Calculated properties

splitting of the germanium–oxygen bond of Ge(OH)F₂-OSiH₃, a cluster mimicking the oxide formed from SiGe, by a water molecule in aqueous solution, associative pathway in pure water, 3 extra explicit H2O | ωB97M-V/C-PCM//B3LYP-D4 (remark: this method missed its lab check) | Gibbs energy of the fifth transition state relative to the separated reactants (Ge-O breaks, 25 °C) 13.0 kJ/mol | Gibbs energy of the product complex relative to the separated reactants (25 °C) 8.8 kJ/mol